Computed values

CaHg2SnO5 in #156 was studied in MS2 (remark: doubtful: it includes the strain energy of another functional's geometry), where its heat of formation equals -1.12 eV/atom.